We ran LDA on Hf3VSe8 (R-3m) (remark: doubtful) and found that its DOS within ~0.4 eV of E_F is 0.396 states/eV per atom and its maximum spin magnetic moment on a single atom is 1.118 μB.
We ran mBEEF on CrHg3 (I4/mmm) (remark: not the ground state) and found that its DOS within ~0.4 eV of E_F is 0.410 states/eV per atom and its maximum spin magnetic moment on a single atom is 4.196 μB.